{"formula": "monoclinic hafnium oxide", "sg": "P21/c", "case": "Ba substituting for Hf, spin magnetic moments of 0 and 1 μB in charge states 0 and -1, respectively", "xc": "DD-r2SCAN", "remark": "one charge is never the lowest (negative U); such values missed their lab check", "vertical transition energy for radiative electron capture, initial charge state 0 [eV]": 0.46}